Q: What does rev-vdW-DF2//r²SCAN+rVV10 give for SiCl4 on Si(100)-(2×1) bearing a NH2–H pair on every dimer in the same-side (non-alternating) arrangement along the row (non-dissociative adsorption, θ = 0.85 nm⁻²) (remark: not checked against measurements)?
A: The adsorption energy (negative if bound) is -0.38 eV.

Task: estimate the HSE06-D3//r²SCAN+rVV10 result for GaCl3 on partially silylated alpha-cristobalite SiO2(101) with 2.4 OSiMe3 and 2.4 OH per nm² (non-dissociative adsorption, θ = 0.61 nm⁻²) (remark: not checked against measurements; distant slab atoms move, so it may depend on the cell's size; one of several forms of this termination; counts from the monomer, though the vapour can be largely dimers).
Answer: adsorption energy (negative if bound) -1.23 eV

Task: estimate the RPBE-D3//r²SCAN+rVV10 result for MoF6 adsorbed on the hydroxylated (0001) surface of α-Al2O3, with 15.3 bridging OH groups per nm² (non-dissociative adsorption, θ = 0.73 nm⁻²) (remark: not checked against measurements; a bond of the surface opens).
Answer: adsorption energy (negative if bound) -0.39 eV